We ran r2SCAN on substitutional palladium on the nitrogen site (PdN) in TiTaN2 in I4_1/amd (alloy with an ordered atomic arrangement) and found that its Bader charge of Pd is -1.13 e, its magnetic moment of Pd is 0 μB, its relaxation volume is 14.3 Å³, its shortest Pd-Ti distance is 2.31 Å, its shortest Pd-Ta distance is 2.44 Å and its shortest Pd-N distance is 2.89 Å. We ran r2SCAN on r2SCAN+rVV10 geometries on a surface Pd atom (bonded to 2 H and 9 Pd, and to Si of the adsorbate; 0.2 Å above the adsorbate-free surface's top heavy atom) beside reacted SiH4 (split into SiH (on Pd) and 3 × H (on Pd)) on clean Pd(111) surface (adsorbed at a surface density of 0.95 × 10¹⁴ per cm²) (remark: other products may be lower) and found that its Bader charge of Pd (ground state) is -0.20 e and its Bader charge of Pd (with the core hole, counting its charge) is 0.07 e.